Computed values

At the r2SCAN level, Rh<sub>3</sub>Y<sub>4</sub> (R-3m) shows a compression modulus of 91 GPa. At the r2SCAN level, SnAu<sub>3</sub>Ba<sub>4</sub> (Pmm2) shows a L* of 70, a colour parameter a* of 3, a colour coordinate b* of 6 and a chroma (C*<sub>ab</sub>) of 7. At the r2SCAN level, Al<sub>2</sub>Ga<sub>2</sub>AgCa (P-3m1) shows an EFG tensor eigenvalue V<sub>zz</sub> for Ca of 0.55 ×10²¹ V/m², an asymmetry parameter of the electric field gradient at Ca of 0.00, an unsigned quadrupole coupling constant (QCC) of Ca of 0.539 MHz, a highest nuclear quadrupole resonance frequency of calcium of 0.116 MHz, an EFG tensor eigenvalue V<sub>zz</sub> for Ag of -1.24 ×10²¹ V/m² and an asymmetry parameter of the electric field gradient at Ag of 0.00. According to HSE06, La3BeInS7 (P63) has a calculated direct band gap of 2.66 eV and a calculated E<sub>g</sub> (with SOC) of 2.54 eV. At the r2SCAN + spin-orbit coupling level, Cd2I3Br (Pmm2) shows a spin splitting of the valence band of 0.00 meV, a valence-band linear Rashba/Dresselhaus spin-splitting coefficient of 0.06 eV Å, a spin-orbit-induced spin splitting in the conduction band of 0.00 meV and a conduction-band spin-splitting constant α of 0.13 eV Å. At the r2SCAN level, NbBi<sub>6</sub>O<sub>12</sub> (R-3) shows a calculated E<sub>g</sub> (with SOC) of 0.00 eV. According to r2SCAN+rVV10, Pd<sub>2</sub>TaTe<sub>3</sub> (P2<sub>1</sub>/m) has an average interband ε₂ between 800 and 2500 nm of 14. At the r2SCAN+rVV10 level, AlCeBaS<sub>4</sub> (P2<sub>1</sub>/m) shows a shortest Al–S bond length of 2.22 Å, a shortest Ce–S bond length of 2.87 Å and a shortest Ba–S bond length of 3.09 Å.